DFT results

| formula | case | theory | remark | result |
|---|---|---|---|---|
| otherwise H-covered Si(110) | reaction GeCl2(g) → GeCl2* (addition to dangling bonds; the Ge atom bridges the two sites) at two bonded surface atoms (bare Si and bare Si), 1.25 nm² cell | transition-state theory on HSE06-D3(BJ)//r2SCAN+rVV10 with a CCSD(T) cluster correction | r2SCAN+rVV10 missed its lab check on barriers; a barrierless path may exist; a lower path may exist | log10 of the reaction rate per free site in s⁻¹ from the gas at 1 Torr and 800 °C 4.3; log10 of the reaction rate per free site in s⁻¹ from the gas at 1 Torr and 1000 °C 3.9; log₁₀ of the first-order rate constant for reaction from the adsorbed state, in s⁻¹, at 400 °C 11.5; log₁₀ of the first-order rate constant for reaction from the adsorbed state, in s⁻¹, at 600 °C 11.7; log₁₀ of the first-order rate constant for reaction from the adsorbed state, in s⁻¹, at 800 °C 11.8; log₁₀ of the first-order rate constant for reaction from the adsorbed state, in s⁻¹, at 1000 °C 11.9 |
| (0001) face of alpha-quartz SiO2 bearing 9.7 geminal silanols per square nanometer | etch step (*O)Si(OH)3 + H3PO4(g) → *OH + Si(OH)3(OPO(OH)2)(g) (H3PO4 breaking the last Si-O back bond; once the site has reacted with 1 H2O), 1.44 nm² cell | transition-state theory on HSE06-D3(BJ)//r2SCAN+rVV10 with a CCSD(T) cluster correction | r2SCAN+rVV10 missed its lab check on barriers; a barrierless path may exist; a higher saddle may lie on the way; the products lie above the transition state | log10 of the reaction rate per free site in s⁻¹ from the gas phase at 1 Torr and 250 °C -6.8; log10 of the reaction rate per free site in s⁻¹ from the gas phase at 1 Torr and 600 °C -5.0; base-10 logarithm of the first-order rate constant in s⁻¹ for reaction of the adsorbed reactant at 25 °C -15.4; base-10 logarithm of the first-order rate constant in s⁻¹ for reaction of the adsorbed reactant at 250 °C -4.3; base-10 logarithm of the first-order rate constant in s⁻¹ for reaction of the adsorbed reactant at 600 °C 1.7 |